Crystal	Symmetry	System	Functional	Remark	Result
gas-phase dissociative ionization e⁻ + TaCl4(StBu) → TaCl3(StBu) + Cl⁺ + 2 e⁻	-	-	B2GP-PLYP-D3(BJ)//ωB97X-D3(BJ)	not checked against measurements	0 K thermochemical threshold energy 16.48 eV
wurtzite GaN	P63mc	Al on Ga's site next to interstitial N, charge -1, C1 symmetry, local vibrational mode: the 6th highest of 8, in a phonon gap	r2SCAN meta-GGA	its lab check passed, but had no case like this	harmonic ¹⁴N → ¹⁵N isotope shift for the defect N atom -3.6 cm⁻¹; ¹⁴N → ¹⁵N isotope shift of the harmonic frequency for an N atom 1.49 Å from the defect N atom -3.4 cm⁻¹
non-crystalline Al2O3 layer over a non-crystalline InGaZnO4 underlayer	-	Al atom (bonded to 4 O at 1.72 to 1.78 Å; 3.4 Å from the defect's centre; 0.9 Å into the amorphous InGaZnO4 from the interface) at an O vacancy with added 2 F (charge 0; 0.5 Å into the amorphous Al2O3 from the interface) in a stack	r²SCAN ΔSCF on HSE06 geometries	atoms' shifts narrowly missed their lab check; one small model of the interface; includes a wider rearrangement of the stack; atoms move off their sites; the frozen core made Al's shifts 12% off in test molecules	Al 2p core-level shift relative to the same atom in the defect-free structure 0.10 eV
Al2O3	R-3c, #167	corundum lattice, balanced biaxial tensile strain parallel to (10-10), unconstrained out of plane	r2SCAN meta-GGA	-	E_strain at 0.8% biaxial strain 1.8 meV atom⁻¹; E_strain at 2% biaxial strain 11.1 meV atom⁻¹; E_strain at 4% biaxial strain 42.6 meV atom⁻¹; E_strain at 6% biaxial strain 91.8 meV atom⁻¹; E_strain at 8% biaxial strain 155.4 meV atom⁻¹
ZnInGaO4	R3m	Ir on In's site	r²SCAN with HSE06 band edges	such peaks were too low in GaN	photoluminescence peak energy for radiative recombination of a valence-band hole with the defect in charge state 0 1.26 eV
CCH2CHC* → CCHCHC* + H* on Ir(211)	-	-	rev-vdW-DF2	this method missed its lab check	activation energy (Ea) relative to the adsorbed reactant state 0.95 eV
isolated Bi adatom on an unsupported GaSe monolayer	-	-	HSE06 hybrid DFT	such sites, shapes and spins missed their lab check	atomic charge of Bi by Bader partitioning, total charge -2 0.30 e
zinc-blende BN	-	phosphorus at the boron position (P_B), charge state q = 0	r2SCAN meta-GGA	-	nearest-neighbor P–N distance 1.65 Å; spring constant for stretching between phosphorus and the closest nitrogen atom 23.1 eV/Å²; P–N distance (2nd to 3rd nearest N atoms) 1.67 Å; P–N stretching force constant for the 2nd to 3rd nearest N atoms 20.6 eV/Å²; P–N distance (4th nearest N atom) 1.85 Å; P–N stretching force constant for the 4th nearest N atom 2.2 eV/Å²
Cl on O's site in amorphous In-Ga-Zn oxide (In:Ga:Zn = 4:2:3)	-	at an O site originally bonded to Ga at 1.82 Å, Zn at 1.97 Å, Zn at 2.02 Å, In at 2.26 Å	HISS	a learned potential made the glass; not checked against measurements; one site in one model; includes a lasting rearrangement of the glass	energy of the oxygen vacancy filling reaction with half a molecule of Cl2 (defect charge 0 unfilled and +1 filled, Fermi level at the conduction band minimum, negative if favoured) -1.76 eV; energy of the oxygen vacancy filling reaction with half a molecule of Cl2 (defect charge +2 unfilled and +1 filled, Fermi level at the conduction band minimum, negative if favoured) -1.89 eV
reaction C2* → 2 C* on Co/Si-terminated CoSi(100) precovered with 15.4 Si per nm²	-	1.17 nm² of surface per periodic cell	rev-vdW-DF2	this method missed its lab check on clean surfaces' barriers; the surface itself rearranges; the layer rearranges into a higher form than its reference, and a lower one may exist	activation energy (Ea) relative to the adsorbed reactant state 1.17 eV; reverse activation energy relative to the separately adsorbed products 1.95 eV; ΔEa,app (covered − clean), with gas-phase reference states -1.22 eV
dangling bond on a silicon atom with two Si and one O nearest neighbors, in the vicinity of the interface of the Si(001)/SiO2/HfO2 stack	-	0.5 Å into the Si from interface 4, the lower (001) face of Si against SiO2, total charge -1, reaction: Si-H + H in a bond of the channel → bare Si + H2	r2SCAN meta-GGA	one path at one site in one model; the bonds that change differ from those named; the products have a lower arrangement; the same calculation in HSE06 missed its lab check	reverse reaction barrier 0.61 eV; ΔE_rxn 0.80 eV
a free-standing (101) film of 8 cation layers cut from polar orthorhombic (Pca21) ZrO2	-	polar axis c, with 1 × (3 O replaced by 2 N) on each face per 37 Å² cell, faces named by its polarization as cut	r²SCAN+rVV10	not checked against measurements	bulk energy of the parent phase with respect to monoclinic P21/c bulk 34.8 meV per cation